* orthorhombic Sr2NiPtAl4 intermetallic in Amm2, orthorhombic: r²SCAN elastic tensor component C11 126 GPa, elastic tensor component C12 48.5 GPa, elastic tensor component C13 35.9 GPa, elastic tensor component C22 149 GPa, elastic tensor component C23 27.9 GPa, elastic tensor component C33 83.7 GPa
* orthorhombic RbGd2F7 (rubidium gadolinium fluoride) in Cmmm, orthorhombic: r²SCAN elastic tensor component C11 136 GPa, elastic tensor component C12 36.9 GPa, elastic tensor component C13 12.5 GPa, elastic tensor component C22 88.5 GPa, elastic tensor component C23 11.6 GPa, elastic tensor component C33 153 GPa